ZrO₂I₂ [P1̄, no. 2]; rev-vdW-DF2 (remark: doubtful: it relaxed to a cell whose proportions differ from the given one's by over 8%); heat of formation -1.59 eV/atom
Pd2ZnIn [Fm-3m]; r2SCAN; heat of formation -0.56 eV/atom